Q: What does HSE06+D3 give for BiInS3 [Pnma]?
A: The formation energy per atom is -0.59 eV per atom.